{"compound": "amorphous phase of In-Ga-Zn-O with 5:1:6 cation stoichiometry", "system": "O atom (bonded to 4 In; 3.36 Å from the defect) at an O vacancy (charge +2; the missing O was bonded to 1 In and 3 Zn; nearest metals Zn at 2.2 Å, In at 2.3 Å, Zn at 2.3 Å, Zn at 2.9 Å and Zn at 3.7 Å)", "method": "LAK on r²SCAN geometries", "remark": "such values missed their lab check; a learned potential made the glass; includes a lasting rearrangement of the glass", "quadrupole coupling C_Q of ¹⁷O [MHz]": -1.57}
{"compound": "amorphous gallium-zinc oxide (1:5 Ga:Zn)", "system": "O atom (bonded to 1 Ga and 3 Zn; 3.37 Å from the defect) at interstitial H (charge +1; as a hydroxyl; nearest metals Zn at 2.4 Å, Zn at 2.5 Å, Zn at 2.6 Å, Zn at 2.8 Å and Zn at 2.8 Å)", "method": "r²SCAN", "remark": "such values missed their lab check; a learned potential made the glass", "quadrupole coupling C_Q of ¹⁷O [MHz]": -2.51, "field-gradient asymmetry η": 0.34}
{"compound": "amorphous phase of In-Ga-Zn-O with 1:4:1 cation stoichiometry", "system": "O atom (bonded to 3 Ga; 3.54 Å from the defect) at interstitial H (charge -1; as a hydroxyl; nearest metals Zn at 2.4 Å, Ga at 2.5 Å, Zn at 2.6 Å, Ga at 2.6 Å and In at 3.1 Å)", "method": "HSE06 on r²SCAN geometries", "remark": "such values missed their lab check; a learned potential made the glass; metals trap two of the electrons, and in HSE06 such forms are almost never as stable as charge +1; includes a lasting rearrangement of the glass", "quadrupole coupling C_Q of ¹⁷O [MHz]": 6.40}
{"compound": "amorphous indium-zinc oxide (5:1 In:Zn)", "system": "O atom (bonded to 3 In; to 3 In and 1 Zn without the defect; 1.59 Å from the defect) at interstitial H (charge +1; as a hydroxyl; nearest metals In at 2.6 Å, In at 2.6 Å, In at 2.6 Å, In at 2.8 Å and Zn at 2.8 Å)", "method": "HSE06 on r²SCAN geometries", "remark": "such values missed their lab check; a learned potential made the glass; includes a lasting rearrangement of the glass", "quadrupole coupling C_Q of ¹⁷O [MHz]": -2.73}
{"compound": "amorphous indium-gallium oxide (3:1 In:Ga)", "system": "O atom (bonded to 2 In and 1 Ga; 3.97 Å from the defect) at interstitial H (charge -1; as H on metal; nearest metals Ga at 1.6 Å, Ga at 2.9 Å, In at 2.9 Å, In at 3.0 Å and Ga at 3.2 Å)", "method": "r²SCAN", "remark": "such values missed their lab check; a learned potential made the glass; usually not the lowest form at this charge", "quadrupole coupling C_Q of ¹⁷O [MHz]": 5.31, "field-gradient asymmetry η": 0.41}
{"compound": "amorphous gallium-zinc oxide (2:1 Ga:Zn)", "system": "O atom (bonded to 2 Ga and 1 Zn at 1.82 to 1.98 Å) (the higher in coupling of 2 such), pristine, quenched model 8", "method": "HSE06 on r²SCAN geometries", "remark": "such values missed their lab check; a learned potential made the glass", "quadrupole coupling C_Q of ¹⁷O [MHz]": 6.16}
{"compound": "amorphous phase of In-Ga-Zn-O with 1:2:1 cation stoichiometry", "system": "O atom (bonded to 3 Ga; 3.48 Å from the defect) at an O vacancy (charge +2; the missing O was bonded to 1 In, 1 Ga and 1 Zn; nearest metals Ga at 1.9 Å, Zn at 2.1 Å, In at 3.0 Å, In at 3.1 Å and In at 3.4 Å)", "method": "r²SCAN", "remark": "such values missed their lab check; a learned potential made the glass; the structure isn't a minimum in HSE06; includes a lasting rearrangement of the glass", "quadrupole coupling C_Q of ¹⁷O [MHz]": 4.61, "field-gradient asymmetry η": 0.25}
{"compound": "amorphous phase of In-Ga-Zn-O with 2:3:1 cation stoichiometry", "system": "O atom (bonded to 3 Ga; 3.13 Å from the defect) at an O vacancy (charge 0; the missing O was bonded to 1 In, 2 Ga and 1 Zn; nearest metals In at 1.6 Å, Ga at 1.7 Å, Ga at 2.3 Å, Zn at 2.8 Å and Ga at 3.4 Å)", "method": "HSE06 on r²SCAN geometries", "remark": "such values missed their lab check; a learned potential made the glass", "quadrupole coupling C_Q of ¹⁷O [MHz]": 6.50}
{"compound": "amorphous gallium-zinc oxide (1:1 Ga:Zn)", "system": "O atom (bonded to 3 Ga at 1.85 to 1.92 Å), pristine, quenched model 6", "method": "r²SCAN", "remark": "such values missed their lab check; a learned potential made the glass", "quadrupole coupling C_Q of ¹⁷O [MHz]": 5.72, "field-gradient asymmetry η": 0.24}
{"compound": "amorphous In-Ga oxide (In:Ga = 1:5)", "system": "O atom (bonded to 3 Ga; 3.86 Å from the defect) at an O vacancy with one H 3.0 Å away (charge -1; as H on metal; the missing O was bonded to 3 Ga; the metals nearest to the vacant site are Ga at 1.4 Å, Ga at 1.7 Å, Ga at 2.2 Å, Ga at 3.5 Å and Ga at 3.5 Å)", "method": "HSE06 on r²SCAN geometries", "remark": "such values missed their lab check; a learned potential made the glass; metals trap two of the electrons, and in HSE06 such forms are almost never as stable as charge +1; includes a lasting rearrangement of the glass", "quadrupole coupling C_Q of ¹⁷O [MHz]": 5.26}
{"compound": "amorphous phase of In-Ga-Zn-O with 1:3:6 cation stoichiometry", "system": "O atom (bonded to 2 Ga and 1 Zn; 3.86 Å from the defect) at interstitial H (charge -1; as a hydroxyl; nearest metals Zn at 2.4 Å, In at 2.6 Å, Ga at 2.6 Å, Ga at 2.6 Å and Zn at 2.7 Å)", "method": "r²SCAN", "remark": "such values missed their lab check; a learned potential made the glass; metals trap two of the electrons, and in HSE06 such forms are almost never as stable as charge +1", "quadrupole coupling C_Q of ¹⁷O [MHz]": 5.24, "field-gradient asymmetry η": 0.19}
{"compound": "amorphous gallium-zinc oxide (5:1 Ga:Zn)", "system": "O atom (neighbours Ga at 1.81 Å (which has 4 O), Ga at 1.89 Å (5 O), Ga at 1.96 Å (5 O); 2.74 Å from the defect) at an O vacancy holding one H (charge +1; as H on metal; the missing O was bonded to 3 Ga; nearest metals Ga at 1.9 Å, Ga at 2.0 Å, Ga at 2.1 Å, Ga at 3.0 Å and Ga at 3.5 Å)", "method": "r²SCAN", "remark": "such values missed their lab check; a learned potential made the glass", "quadrupole coupling C_Q of ¹⁷O [MHz]": 4.29, "field-gradient asymmetry η": 0.31}